DFT results

Within r2SCAN+rVV10, SiCl4 on amorphous SiO2 with 2.1 trimethylsiloxy (OSiMe3) and 2.1 OH groups per nm² (coverage 0.69 per nm², intact) (remark: one small patch, and a learned potential made the glass) is found to have a shortest nonbonded distance from adsorbate Cl to surface O of 3.22 Å and a largest change in Si-Cl bond length on adsorption of -0.009 Å.